bare Ru(0001) surface relative to amorphous HfO2 with 6.7 OH nm⁻², initial uptake of MoO2Cl2 after the inhibitor acetylacetone (enol) (100 Pa; a full layer wherever it stays), at 10 Pa precursor | transition-state theory on r²SCAN+rVV10 (no better than guessing on published processes) (remark: this method missed its lab check on sticking probabilities; first steps on ideal surfaces, not a film's selectivity; one patch of a glass that a learned potential made; this approach missed its lab check on selectivity; uptake on HfO2 is rough; uptake on Ru(0001) may be too high) | log10 of the uptake rate on Ru(0001) over that on HfO2 (250 °C): 7.0 | log10 of the uptake rate on Ru(0001) over that on HfO2 (400 °C): 6.5